Calculated properties

Calculations on YNiLi (Pmma) (cell parameters taken from YNiCu) with HISS yield a density of states within about 0.2 eV of the Fermi level of 0.436 states/eV per atom.
With TASK, we obtain for Y₂PtPd₃ (R-3m) a density of states within about 0.2 eV of the Fermi level of 0.413 states/eV per atom.
With PBEsol, we obtain for Ta₉Ir (C2/m) a density of states within about 0.2 eV of the Fermi level of 0.912 states/eV per atom.
With r2SCAN, we obtain for Ba₂YZrO₆ (C2/m) (at a pressure of 5 GPa) (remark: doubtful: the average over energy may be far from the value at the Fermi level itself, and can even change the other way) a density of states within about 0.2 eV of the Fermi level of 1.045 states/eV per atom.
With r2SCAN, we obtain for Co4Ga3Sn (P4/mmm) (+1.5% uniaxial strain along [100]) a density of states within about 0.2 eV of the Fermi level of 0.614 states/eV per atom, an energy relative to the unstrained cell of 1.641 meV/atom and a uniaxial stress, positive in tension of 2.659 GPa.
With r2SCAN, we obtain for V₅Ir₄Pd (P4/mmm) (cell parameters taken from Nb₅Ir₄Pd) a density of states within about 0.2 eV of the Fermi level of 1.232 states/eV per atom.
With rev-vdW-DF2, we obtain for 1T-titanium disulfide (strained +3% in shear between [1-100] and [11-20]) a density of states within about 0.2 eV of the Fermi level of 0.181 states/eV per atom, a mean Fermi velocity of 2.971 10⁵ m/s, an energy relative to the unstrained cell of 2.964 meV/atom and a shear stress of 1.710 GPa.
Calculations on Sr6ZnIn (Cmmm) with r2SCAN yield a density of states within about 0.2 eV of the Fermi level of 0.830 states/eV per atom.
With LDA, we obtain for PdZnIn4 (P4/mmm) a density of states within about 0.2 eV of the Fermi level of 0.335 states/eV per atom, a shear modulus (Hill average) of 30.30 GPa, a Young's modulus (Hill average) of 80.45 GPa, an elastic constant C11 of 122.5 GPa, an elastic constant C12 of 59.77 GPa and an elastic constant C13 of 57.20 GPa.
With r2SCAN, we obtain for YFe2Ge2 (I4/mmm) (remark: doubtful: it relaxed to a cell whose proportions differ from the given one's by over 8%) a density of states within about 0.2 eV of the Fermi level of 0.349 states/eV per atom, a spin polarisation near the Fermi level of -15.03 % and a largest spin moment on one atom of 2.741 μB.
With r2SCAN, we obtain for TaNiGa (P-62m) a density of states within about 0.2 eV of the Fermi level of 0.410 states/eV per atom.
With SOGGA, we obtain for Zr₂Au₄Cd₃ (P-3m1) a density of states within about 0.2 eV of the Fermi level of 0.426 states/eV per atom.
Calculations on Y₂TaCo₂ (Immm) with optB86b-vdW yield a density of states within about 0.2 eV of the Fermi level of 0.953 states/eV per atom.
Calculations on Pd₃Pb₄ (R-3m) with HSE06 yield a density of states within about 0.2 eV of the Fermi level of 0.362 states/eV per atom.
With LDA, we obtain for Pt₆AgAu (P4/mmm) a density of states within about 0.2 eV of the Fermi level of 0.908 states/eV per atom.
Calculations on SrNiPdSn (P-6m2) with PBEsol yield a density of states within about 0.2 eV of the Fermi level of 0.588 states/eV per atom.
Calculations on Ta (Im-3m) with BEEF-vdW yield a density of states within about 0.2 eV of the Fermi level of 1.387 states/eV per atom and a mean Fermi velocity of 5.727 10⁵ m/s.
Calculations on MoCo₃ (P-6m2) with r2SCAN yield a density of states within about 0.2 eV of the Fermi level of 0.961 states/eV per atom, a mean Fermi velocity of 3.285 10⁵ m/s, a spin polarisation near the Fermi level of -45.14 % and a largest spin moment on one atom of 1.935 μB.
With MS-PBEl, we obtain for TaNb₆Au (Amm2) a density of states within about 0.2 eV of the Fermi level of 0.806 states/eV per atom.
With revTPSS, we obtain for Ca₂TaO₃ (Immm) (at a pressure of 12 GPa) a density of states within about 0.2 eV of the Fermi level of 0.354 states/eV per atom.
With OFR2, we obtain for YPt₅As (P4/mmm) a density of states within about 0.2 eV of the Fermi level of 0.281 states/eV per atom.
With PBEsol+SOC, we obtain for Ta5Ni (P4/mmm) a density of states within about 0.2 eV of the Fermi level of 1.198 states/eV per atom.
With HSE12, we obtain for Ni₂CuSe₆ (C2/m) (ε_[010] = -1%, uniaxial) a density of states within about 0.2 eV of the Fermi level of 0.367 states/eV per atom.
With WC, we obtain for NaRhF₆ (R-3) a density of states within about 0.2 eV of the Fermi level of 0.851 states/eV per atom, a spin polarisation near the Fermi level of -99.98 % and a largest spin moment on one atom of 1.113 μB.
Calculations on Ta₂Co₂Al (P4/mbm) ((001)-plane biaxial strain: +3%, cell clamped out of plane) with r2SCAN (remark: doubtful: the k-mesh, or the interpolation on it, may be too coarse) yield a density of states within about 0.2 eV of the Fermi level of 0.663 states/eV per atom.
Calculations on VCuCd₂ (P4/mmm) with N12 (remark: not the ground state) yield a density of states within about 0.2 eV of the Fermi level of 0.681 states/eV per atom, a mean Fermi velocity of 3.116 10⁵ m/s, a spin polarisation near the Fermi level of -45.40 %, a shear modulus (Hill average) of 39.98 GPa, a Young's modulus (Hill average) of 104.9 GPa and an elastic constant C11 of 128.0 GPa.
Calculations on Nb₃B₂ (P4/mbm) (ε_[110] = +1%, uniaxial) with OFR2 yield a density of states within about 0.2 eV of the Fermi level of 0.268 states/eV per atom.
With vdW-DF2, we obtain for MoRuCo (P63/mmc) (+0.75% uniaxial strain along [1-100]) a density of states within about 0.2 eV of the Fermi level of 0.833 states/eV per atom, an energy relative to the unstrained cell of 0.679 meV/atom and a uniaxial stress, positive in tension of 2.296 GPa.
Calculations on SnGe3Pb6 (Imm2) with r2SCAN yield a density of states within about 0.2 eV of the Fermi level of 0.191 states/eV per atom.
Calculations on BaYFe4P4 (P4/mmm) (at 3 GPa) with HSE06 yield a density of states within about 0.2 eV of the Fermi level of 0.361 states/eV per atom, a shear modulus (Hill average) of 101.5 GPa, a Young's modulus (Hill average) of 244.6 GPa, an elastic constant C11 of 338.3 GPa, an elastic constant C12 of 74.93 GPa and an elastic constant C13 of 76.91 GPa.
Calculations on BaLa₂Pt (R-3m) with PBEsol yield a density of states within about 0.2 eV of the Fermi level of 1.277 states/eV per atom, a mean Fermi velocity of 2.196 10⁵ m/s, a shear modulus (Hill average) of 7.65 GPa, a Young's modulus (Hill average) of 20.36 GPa, an elastic constant C11 of 36.83 GPa and an elastic constant C12 of 16.32 GPa.
Calculations on ZrVCu2Ga4 (P4mm) (-1.5% uniaxial strain along [100]) with HSE06 yield a density of states within about 0.2 eV of the Fermi level of 0.399 states/eV per atom, an energy relative to the unstrained cell of 1.540 meV/atom and a uniaxial stress, positive in tension of -2.144 GPa.